DFT results

| Formula | Symmetry | Case | Functional | Remark | Result | experimental value |
|---|---|---|---|---|---|---|
| GaAlNP | No. 156 | neutral P vacancy (VP), 36-atom cell | DFT (PBEsol) | - | calculated energy gap between occupied and unoccupied states 0.000 eV | - |
| Ge2SbAuTe5 | P3m1 | (11-20) surface, 8.5 Å film | DFT (PBE) | - | average nearest-neighbour interatomic distance 2.757 Å; vertical distance between the film's topmost and bottommost nuclei 6.745 Å; minimum atomic pair distance r_min 2.602 Å | - |
| fluorite-type PtAl2(111) surface | - | 13.6 Å film | RPBE | - | vacuum work function 4.05 eV | - |
| ZrTi2TaVN5 | No. 44 | - | AM05 | - | magnetic moment 0.00 Bohr magnetons per atom | - |
| zinc blende SnC | - | B incorporated on the C sublattice (BC), 1 in 16 | DFT (PBEsol) | - | a-axis lattice constant 5.047 Å; average distance from the dopant site to its 4 nearest neighbors 2.204 Å; relative change in volume per atom 0.836 % | - |
| marcasite FeS2 | No. 58 | Co incorporated on the Fe sublattice (CoFe), 1 in 8 | AM05 | doubtful | net magnetic moment of the simulation cell (spin only) 0.197 Bohr magnetons; largest local spin magnetic moment μ_spin 0.099 Bohr magnetons | - |
| LiAlO2 | P41212 | (001) surface, 6.3 Å film | DFT (PBEsol) | - | electron affinity 2.53 eV | - |
| SnSSe | No. 8 | sheet, 1 layer | PBE+D3(BJ) | - | calculated smallest direct gap 0.955 eV | - |
| beta-Ge3N4(0001) surface | - | 6.2 Å film | PET-OMat-S (machine-learned potential) | - | surface energy σ 1.88 J m-2 | - |
| zinc blende NbN(110) surface | No. 216 | 6.7 Å film | DFT (PBE) | - | average nearest-neighbour interatomic distance 1.998 Å; vertical distance between the film's topmost and bottommost nuclei 5.284 Å; minimum atomic pair distance r_min 1.944 Å | - |
| MoReS2Te2 | No. 44 | neutral Mo vacancy (VMo), 24-atom cell, from the pure elements | TPSS | doubtful: it includes the strain energy of another functional's geometry | formation energy 2.68 eV | - |
| BaAg2S2 | P-3m1 | (11-20) surface, 4.4 Å film | DFT (PBE) | - | surface energy σ 0.34 J m-2 | - |
| hcp Ag(0001) surface | - | 7.0 Å film | PBE+D3(BJ) | doubtful: it includes the strain energy of another functional's geometry | surface energy σ 1.40 J m-2 | Ag (Fm-3m): mean surface energy = 1.14 J/m² |
| Te4S5 | P1 | Sb substituting for Te (site 1 of 4), 6.25% Sb | DFT (PBEsol) | - | a-axis lattice constant 6.541 Å; length of lattice vector b 6.717 Å; unit-cell edge length c 6.659 Å; average distance from the dopant site to its 2 nearest neighbors 2.518 Å; relative change in volume per atom -1.108 % | - |
| wurtzite GaN | P63mc | Si substituting for N, 1 in 18 | DFT (PBE) | - | a-axis lattice constant 3.258 Å; unit-cell edge length c 5.352 Å; average distance from the dopant site to its 4 nearest neighbors 2.265 Å; relative change in volume per atom 4.322 % | - |
| HfSnGe2O8 | No. 10 | - | DFT (PBEsol) | - | heat of formation -2.19 eV/atom | - |
| Al5N2P2As | No. 160 | neutral N vacancy (VN) (site 1 of 2), 30-atom cell, from the pure elements | DFT (PBEsol) | - | formation energy 3.19 eV | - |
| Al3P2As | I-4m2 | (100) surface, 7.9 Å film | vdW-DF-C09 | - | calculated smallest direct gap 1.657 eV | - |
| ordered Ge0.5Si0.5O2 | No. 65 | neutral Ge vacancy (VGe), 24-atom cell | r2SCAN+rVV10 | - | net magnetic moment of the simulation cell (spin only) 3.979 Bohr magnetons; largest local spin magnetic moment μ_spin 0.584 Bohr magnetons | - |
| ordered Al0.5Ga1.5AsN | No. 42 | - | DFT (PBEsol) | - | heat of formation -0.26 eV/atom | - |
| Al2B3N5 | R3m | Ge substituting for Al (site 2 of 2), 1 in 8 | HSE06+D3(BJ) | doubtful | net magnetic moment of the simulation cell (spin only) 0.250 Bohr magnetons | - |
| CaCdI4 | P2/m | - | PET-MAD-S 1.6+D3(BJ) (machine-learned potential) | - | Voigt–Reuss–Hill shear modulus 8.38 GPa; Hill-averaged Young's modulus 21.13 GPa; ν_VRH 0.261 | - |
| omega-Zr(0001) surface | No. 191 | 14.5 Å film | r2SCAN meta-GGA | - | average nearest-neighbour interatomic distance 2.988 Å; vertical distance between the film's topmost and bottommost nuclei 12.28 Å; minimum atomic pair distance r_min 2.909 Å | - |
| ordered Sc0.5Al0.5N(10-10) surface | No. 166 | 4.4 Å film | HSE06 hybrid DFT | - | calculated smallest direct gap 1.016 eV | - |